- (111) surface of silicon with one Cl atop every top-layer Si atom, etch step H(g) → H (on its neighbour Si), with none of the surface's bonds parted (the first reaction of H• near the Si-Si back bond of (*Si)3SiCl), simulation cell with a 1.15 nm² cross-section parallel to the surface: rev-vdW-DF2//r2SCAN+rVV10 (remark: not checked against measurements) adsorption energy before reaction (negative if bound) -0.06 eV, reaction energy (from the separated reactants to the product) -0.51 eV